Simulation summary

r2SCAN+rVV10 gives Mg3LaSb3 (space group R-3) a hole mass (in the ab plane) of 0.84 m_e and a hole mass (along c) of 0.18 m_e.
r2SCAN predicts that BaTe3O8 (space group C2/c) has a hole mass (at 2° from a) of 1.6 m_e, a hole mass (along b) of 5.6 m_e and a hole mass (at 2° from the normal to the ab plane) of 6.3 m_e.
r2SCAN+rVV10 predicts that C12H14Cl4N2O2U (space group P-1) has a hole mass (at 25° from [1−10]) of 2.8 m_e, a hole mass (at 17° from b) of 9.2 m_e and a hole mass (at 5° from the normal to the ab plane) of 13 m_e.
r2SCAN+rVV10 gives C30H40FeN2S6 (space group P-1) a hole mass (at 11° from [1−10]) of 10 m_e and a hole mass (at 18° from [11−1]) of 37 m_e.